DFT results

Formula  Symmetry  Case  Theory  Remark  Result
WMo2S5Te  Cm, no. 8  -  DFT-r2SCAN  -  electron effective mass m* 0.64 m_0
MnGa2S2Se2  P1, no. 1  Hg substituting for Ga (site 2 of 2), 1/10 substitution  r2SCAN+rVV10  -  calculated widest DOS gap near the Fermi level EF 1.521 eV; calculated E_LUMO − E_HOMO 0.000 eV
niobium cobalt telluride (NbCo2Te3)  P2_1/m, no. 11  isolated sheet, 2-layer-thick film  r2SCAN+rVV10  -  cleavage energy 0.39 J/m2
yttrium copper aluminum germanide (Y2Cu4AlGe3)  P-4m2, no. 115  Zn substituting for Al, 1/4 substitution  DFT-PBEsol  -  substitution energy E_sub 0.36 eV
CdAlAsSe  R3m, no. 160  -  TASK  -  calculated direct band gap 2.553 eV
La6Ga2NO  Fm-3m, no. 225  neutral Ga vacancy defect, 30-site supercell  DFT-HSE06  -  electronic density of states near the Fermi level (within about 0.4 eV) 0.581 states/eV per atom
calcium cadmium iodide (Ca2CdI6)  C2/m, no. 12  neutral Ca vacancy defect, 27-atom host supercell, chemical potentials taken from the elemental phases  rVV10  -  formation energy E_f 6.34 eV
tantalum ruthenium boride (TaRu3B)  Pm-3m, no. 221  Mo substituting for Ta, 1/8 substitution  DFT (LDA)  -  electronic density of states near the Fermi level (within about 0.4 eV) 0.348 states/eV per atom
intermetallic SrAg2Al2  P4/nmm, no. 129  -  DFT-PBEsol  -  electronic density of states near the Fermi level (within about 0.2 eV) 0.495 states/eV per atom
BiSF  Pnma, no. 62  neutral F vacancy defect, 24-atom host supercell, chemical potentials taken from the elemental phases  rVV10  -  formation energy E_f 4.26 eV
Mg2Cd3Zn3O8  Pm  neutral Zn-on-Mg antisite (site 1 of 2), 32-atom cell  DFT-HSE06  -  mean outward relaxation of the nearest neighbours around the defect 0.011 Å; largest displacement of a host atom 0.016 Å
nickel platinum aluminum oxide (NiPtAl2O8)  Pmmm, no. 47  -  MACE-MPA-0 (machine-learned potential)  doubtful: the cell and its end members may not have kept one structure  E_mix (ref. PtAlO4 and NiAlO4, both Pmmm) -15.78 meV per atom